Simulation summary

| formula | symmetry | system | theory | DOS within ~0.2 eV of EF [states/eV per atom] |
|---|---|---|---|---|
| orthorhombic Mo4Co3Ir | Pmm2, no. 25 | at 2 GPa | DFT-LDA | 0.939 |
| Ag2CeN2 | P-3m1 | +1.2% biaxial strain in the (0001) plane | optB88-vdW | 0.140 |
| tetragonal ScHf4Fe5 | P4/mmm, no. 123 | on the lattice of ScTa4Fe5 | WC | 0.330 |
| hexagonal La6InGe2 | P-62m, no. 189 | on the lattice of La6InSn2 | vdW-DF3-opt1 | 1.328 |